Calculated properties

crystal & symmetry & case & functional & result \\
\hline
BBe₄Cl₃F₈ & No. 38 & - & r²SCAN & modulus of rigidity 10 GPa; Young's modulus E 25 GPa \\
AsCd₂Se₂Y & No. 164 & neutral vacant Se site, under selenium-rich conditions & r2SCAN+rVV10 & defect formation energy 3.7 eV \\